First-principles data

monoclinic C$_{14}$H$_{8}$Br$_{2}$S$_{2}$ [C2/c] was studied in r²SCAN+rVV10, where its formation energy equals 0.06 eV per atom.
orthorhombic WAl$_{2}$ [Cmcm] was studied in r²SCAN, where its formation energy equals -0.13 eV per atom.
Within r²SCAN+U+rVV10, monoclinic TlCoVCl$_{6}$ [C2] is found to have a formation energy of -1.26 eV per atom.
orthorhombic SrCaZnSi$_{3}$ [Fmmm] was studied in r²SCAN, where its formation energy equals -0.49 eV per atom.
Within r²SCAN, Y2NiSn4 [Amm2] is found to have a formation energy of -0.59 eV per atom.
Within r²SCAN, monoclinic Ba$_{4}$Ga(CN$_{2}$)N$_{3}$ [P2$_{1}$/c] is found to have a formation energy of -0.81 eV per atom.
orthorhombic Rb$_{4}$Ag$_{2}$BiAs [Amm2] was studied in r²SCAN+rVV10, where its formation energy equals -0.42 eV per atom.
Within r²SCAN, ScHfZnAl [F-43m] is found to have a formation energy of -0.33 eV per atom.